Compound & System & Functional & Remark & Share of surface-reflected electrons that conserve k∥ & Proportion of electrons scattered into another band on reflection \\
\hline
bcc Mo(110) with one adsorbed Ru atom per cell & 112 Å² surface cell & r²SCAN & not checked against measurements & 0.71 & 0.23 \\